Computed values

| formula | case | functional | nearest-neighbor As-Te distance (charge state +3) [Å] |
|---|---|---|---|
| α-antimony tritelluride | point defect Asᵢ | DD-RSH-CAM | 2.85 |